{"compound": "Cu₃Ir", "space_group": "No. 194", "method": "r2SCAN", "formation energy [eV per atom]": 0.15}
{"compound": "AlInCdSe₃Te", "space_group": "No. 1", "system": "under uniaxial strain of +3.6% in the [100] direction", "method": "vdW-DF3-opt2", "mean atomic volume [A^3/atom]": 28.9}